With r2SCAN+U, we obtain for Cr1 Cu1 Ir1 O6 [Cc] a Cu 3d orbital occupancy per atom of 9.2, a centroid of the occupied Cu 3d PDOS (E_VBM = 0) of -3.83 eV, a Cr 3d orbital occupancy per atom of 3.9, a centroid of the occupied Cr 3d PDOS (E_VBM = 0) of -3.49 eV, an Ir 5d orbital occupancy per atom of 6.2 and a centroid of the occupied Ir 5d PDOS (E_VBM = 0) of -4.83 eV. Calculations on K2PtO2 [Immm] with hybrid DFT (HSE06) yield a calculated energy gap of 3.5 eV. With DFT (r2SCAN), we obtain for Ca2 Ga2 Pd1 [C2/m] a formation enthalpy of -0.7 eV atom⁻¹. With DFT (r2SCAN), we obtain for MgHfCoNi [F-43m] an orbital-resolved DOS at EF for Hf 5d (eV⁻¹ per Hf atom) of 0.53, an orbital-resolved DOS at EF for Co 3d (eV⁻¹ per Co atom) of 0.21 and an orbital-resolved DOS at EF for Ni 3d (eV⁻¹ per Ni atom) of 0.33. With DFT (r2SCAN), we obtain for Ba2 Ga5 Sn1 Sr3 [P-6m2] a bulk modulus B of 37 GPa. With r2SCAN+rVV10 shifted to the HSE06 gap, we obtain for C11H11ClN4O2 [Cc] a zero-frequency electronic refractive index of 1.80, an ion-clamped dielectric constant of 3.24, a RI at 589 nm of 1.86, an optical anisotropy Δn in the long-wavelength limit of 0.324, a birefringence at a wavelength of 589 nm of 0.382 and an Abbe's number of 18. With r2SCAN+rVV10, we obtain for the 121Sb Mössbauer spectrum of Sc2SbTe [R-3m] a Sb isomer shift relative to InSb of 1.58 mm/s, a quadrupole coupling eQV_zz at the Sb site of -0.19 mm/s, a Sb-site Vzz of 0.44 ×10²¹ V/m² and an EFG asymmetry (Sb) of 0.00. With hybrid DFT (HSE06), we obtain for Gd3Si2O8Br [Ima2] a calculated energy gap of 5.7 eV. Calculations on RhPTe [Pca21] with r2SCAN with spin–orbit coupling yield a valence-band spin splitting Δv of 100 meV and a spin splitting of the conduction band of 16 meV. Calculations on Mg1 Ru4 Ta3 [I4/mmm] with DFT (r2SCAN) yield an elastic stiffness C11 of 392 GPa, an elastic stiffness C12 of 166 GPa, an elastic stiffness C13 of 165 GPa, an elastic stiffness C33 of 406 GPa, an elastic stiffness C44 of 113 GPa and an elastic stiffness C66 of 108 GPa. With r2SCAN+U shifted to the HSE06 gap, we obtain for Co1 F11 Sn2 [Ibam] a photon energy at which the direct absorption coefficient reaches 1 μm⁻¹ of 3.30 eV, a calculated absorption threshold measured from the band-gap energy of 0.09 eV, a photon energy at which the direct absorption coefficient reaches 10 μm⁻¹ of 4.57 eV, a 589 nm absorption coefficient due to k-conserving transitions of 0.00 per μm and a theoretical maximum power conversion efficiency of a 0.5 μm thick solar cell from direct absorption of 1.6 %. With DFT (r2SCAN), we obtain for Ir3 Mg2 Sn1 [P-3m1] a density of electronic states at εF of 0.19 per eV per atom.